compound & case & theory & remark & result \\
\hline
clean W(110) surface after addition of 7.1 H/nm² & recoil ejection of WH from the surface, outward-normal kick to the whole WH group incl. shared ligands, 10 W-W, 2 W-H and 2 H-W bonds to the surface, W 1.07 Å below the highest atom, 0.85 nm² cell, 0 K & RPBE on r2SCAN geometries & the same calculation in r2SCAN missed its lab check on differences between elements' cohesive energies & ΔE for removal of neutral WH to infinity (all atoms frozen) 9.56 eV \\
amorphous In-Ga-Zn oxide (In:Ga:Zn = 1:3:6) & O atom (bonded to 2 Ga and 1 Zn at 1.83 to 1.88 Å), defect-free, quenched sample 5 & r2SCAN with semicore states & such values missed their lab check; a learned potential made the glass & oxygen-17 quadrupolar coupling C_Q 5.39 MHz \\
amorphous mixed oxide of indium, gallium and zinc in the atomic proportions 10:1:1 & In atom (bonded to 5 O; to 6 O without the defect; 2.60 Å from the defect) at an O vacancy holding one H (charge +1; as H on metal; the missing O was bonded to 4 In; nearest metals In at 2.0 Å, In at 2.5 Å, In at 2.6 Å, In at 3.4 Å and In at 4.2 Å) & HSE06 on r2SCAN geometries & such values missed their lab check, which had only other elements; a learned potential made the glass & C_Q(¹¹⁵In) 228 MHz \\
aqueous-phase reaction Si(OH)3-Si(GeH3)3 + HF2⁻ (Si–Si cleavage, SiGe cluster model) & 3 added explicit waters, c(etchant) = 1 mol/L, along the associative path & B3LYP-D4/C-PCM & this method missed its lab check & G(top) − G(bottom) at 25 °C for the two points that set the ωB97M-V barrier 56.0 kJ/mol \\